First-principles data

crystal, space group, case, method, remark, result, expt.
MoPt3Si2, P4/mmm, -, r2SCAN-L, -, volume 14.7 Å³ per atom, -
V2Cu, No. 69, +0.8% (001) biaxial strain, MACE-MPA-0 (machine-learned potential), -, volume 12.9 Å³ per atom, -
BaPbTi2O6, Cm, -, r²SCAN, -, formation energy -3.01 eV per atom, -
cubic strontium stannate, No. 221, +3% (111) biaxial strain, AM05, -, "hole mass (harmonic mean over directions) 1.114 m_e; energy relative to the unstrained cell 20.27 meV/atom; mean in-plane stress, positive in tension 8.010 GPa", -
Mo3Si4Ge2, No. 5, -, r²SCAN, -, mean distance from the Mo site to its 10 nearest neighbours 2.653 Å, -
BaAgPSe4, No. 82, lattice parameters set to BaAgPS4 values, HSE06, -, mean distance to the nearest neighbour 2.385 Å; mean distance from the Se site to its first shell of neighbours 2.204 Å, -
LuTiTaO6, No. 163, lattice parameters set to LaTiTaO6 values, MN15, -, calculated band gap 6.70 eV, -
WMo, Cmm2, +1% biaxial strain in the (001) plane, WC, -, "density of states within about 0.2 eV of the Fermi level 0.574 states/eV per atom; energy relative to the unstrained cell 4.873 meV/atom; mean in-plane stress, positive in tension 4.806 GPa", -
TiTaCo4Ir2, No. 25, -, PET-OMat-S (machine-learned potential), -, shear modulus (Hill average) 128.8 GPa; Young's modulus (Hill average) 324.7 GPa; Poisson's ratio (Hill average) 0.261; longitudinal speed of sound in a polycrystal 5.396 km/s; transverse speed of sound in a polycrystal 3.070 km/s; elastic Debye temperature 433.2 K, -
CoMgIn3, No. 221, -, PBEsol, -, volume 23.4 Å³ per atom, -
GaAlPSb, P-4m2, -, rSCAN, -, calculated band gap 0.72 eV, -
Zr8In4Cd3Ga, No. 139, -, vdW-DF3-opt2, -, density of states within about 0.4 eV of the Fermi level 0.763 states/eV per atom, -
potassium pentaselenide, No. 12, under 1 GPa, r²SCAN, -, hole mass (harmonic mean over directions) 0.422 m_e, -
LiNbRuPb, No. 216, -, r2SCANh, -, calculated band gap 1.19 eV, -
In2GaAlSb4, No. 38, -, PBEsol, without LO-TO splitting, highest zone-center phonon frequency 298 cm⁻¹, -
rock-salt hafnium nitride, No. 225, -, revTPSS, -, density of states within about 0.2 eV of the Fermi level 0.298 states/eV per atom; mean Fermi velocity 11.10 10⁵ m/s, -
V5Si, No. 65, under 5 GPa, MACE-MPA-0 (machine-learned potential), -, volume 12.6 Å³ per atom, -
Y3AsO6, No. 148, -, PBEsol, doubtful, hole mass (harmonic mean over directions) 2.346 m_e, -
NiAu2, No. 12, under 16 GPa, HSE06, "doubtful: the run may have ended in a false, metastable or unconverged electronic or spin state", density of states within about 0.2 eV of the Fermi level 0.287 states/eV per atom; spin polarisation near the Fermi level -30.89 %; largest spin moment on one atom 0.968 μB, -
As3Se2S2, No. 12, -, PBEsol, -, density of states within about 0.2 eV of the Fermi level 0.266 states/eV per atom, -
Fe3Co3Cu4, No. 156, -, HSE12s, -, density of states within about 0.2 eV of the Fermi level 0.354 states/eV per atom; spin polarisation near the Fermi level -37.78 %; largest spin moment on one atom 3.247 μB, -
Ag2In2STe3, No. 5, -, HSE06, -, calculated band gap 1.06 eV, -
ilmenite cadmium metastannate, No. 148, "uniaxial ε_[1-100] = +2.4%, ε⊥ = 0", HSE06, -, "calculated smallest direct gap 2.727 eV; energy relative to the unstrained cell 6.242 meV/atom; uniaxial stress, positive in tension 6.298 GPa", "unstrained CdSnO3 (ilmenite, R-3): band gap 3.07 eV"
Y3P2, No. 166, -, PBEsol, -, formation energy -1.31 eV per atom, -
MgSnZnSe3, No. 156, -, r²SCAN, -, volume 22.2 Å³ per atom, -
Nb6MoPd, No. 139, -0.5% (110) biaxial strain, MACE-MPA-0 (machine-learned potential), -, volume 17.3 Å³ per atom, -
Ta4Au, No. 69, +1.6% (001) biaxial strain, PBEsol, -, "density of states within about 0.2 eV of the Fermi level 0.927 states/eV per atom; energy relative to the unstrained cell 4.923 meV/atom; mean in-plane stress, positive in tension 3.435 GPa", -
BaMn2As2O, No. 123, 120-degree spiral spin configuration, LDA, -, net magnetic moment 0.00 μB per atom, -
Sn7C, No. 6, -, PBEsol, -, calculated band gap 0.00 eV, -
TiIrCo4, No. 216, "ε_[001] = +2.4%, uniaxial", MS-B86bl, doubtful, net magnetic moment 1.03 μB per atom, -
Rb2PdHg2Cl8, No. 12, -, r²SCAN, -, formation energy -1.24 eV per atom, -
CoAuSn2, P-3m1, -, vdW-DF, -, volume 21.2 Å³ per atom, -